Calculated properties

[DFT-r2SCAN] (111)-oriented Ta3Si2 surface [P4/mbm]: surface energy γ = 2.29 J m⁻²
[DFT-r2SCAN] (110)-oriented SnSi2O6 surface [C2/c]: surface energy γ = 1.08 J m⁻²
[DFT-r2SCAN] (102)-oriented Ta4GaSi surface [P4/mcc]: surface energy γ = 2.78 J m⁻²
[r2SCAN+rVV10] (10-1)-oriented YBi3S6 surface [P2_1/m]: surface energy γ = 0.41 J m⁻²